Calculations on lanthanum bismuth zinc oxide (LaBiZnO₄) (Pca2₁) with r²SCAN+rVV10 yield a magnetic moment of 0.0 Bohr magnetons per atom.